Calculated properties

With DFT-r2SCAN, we obtain for orthorhombic ZrPd₂Pt₅ (#69) a ⟨ε2^inter⟩ (800–2500 nm) of 62.